DFT results

Compound  Space group  Theory  Result
Rb2CdBr3Cl  Immm  r2SCAN+rVV10  principal component of the electric field gradient at the rubidium site -0.95 ×10²¹ V/m²; asymmetry parameter η of the Rb EFG tensor 0.40; Rb quadrupolar coupling magnitude 3.08 MHz; highest Rb NQR frequency 1.58 MHz; principal component of the electric field gradient at the cadmium site -2.63 ×10²¹ V/m²; asymmetry parameter η of the Cd EFG tensor 0.37
CsV2O4(IO3)3  Ima2  r2SCAN meta-GGA  principal component of the electric field gradient at the cesium site 5.28 ×10²¹ V/m²; asymmetry parameter η of the Cs EFG tensor 0.19; Cs quadrupolar coupling magnitude 0.438 MHz; highest Cs NQR frequency 0.094 MHz; principal component of the electric field gradient at the vanadium site 7.11 ×10²¹ V/m²; asymmetry parameter η of the V EFG tensor 0.92
Sc2Pt4GaGe  Amm2  r2SCAN meta-GGA  principal component of the electric field gradient at the gallium site -4.34 ×10²¹ V/m²; asymmetry parameter η of the Ga EFG tensor 0.76; Ga quadrupolar coupling magnitude 17.9 MHz; highest Ga NQR frequency 9.79 MHz; principal component of the electric field gradient at the germanium site 6.34 ×10²¹ V/m²; asymmetry parameter η of the Ge EFG tensor 0.49
Nb2IrGa  Pmmm  r2SCAN meta-GGA  principal component of the electric field gradient at the niobium site -3.36 ×10²¹ V/m²; asymmetry parameter η of the Nb EFG tensor 0.59; Nb quadrupolar coupling magnitude 26.0 MHz; highest Nb NQR frequency 4.20 MHz; principal component of the electric field gradient at the gallium site 6.16 ×10²¹ V/m²; asymmetry parameter η of the Ga EFG tensor 1